DFT-r2SCAN predicts that an O atom (bonded to 2 In and 2 Zn; 3.56 Å from the defect) at interstitial H (charge -1; as a hydroxyl; nearest metals Ga at 2.5 Å, In at 2.6 Å, In at 2.8 Å, In at 2.8 Å and In at 3.1 Å) in low-density amorphous InGaZnO4 (5.24 g/cm³) (remark: not checked against measurements; a learned potential made the glass; metals trap two of the electrons, and in HSE06 such forms are almost never as stable as charge +1; without the cell's charged background, about 0.2 eV higher per unit of positive charge; with the core hole its sign may differ) has an initial-state oxygen 1s core-electron binding energy minus its mean value in the film without defects of -0.36 eV and an O 1s binding energy shift in the initial-state approximation, relative to the same atom without the defect of 0.01 eV.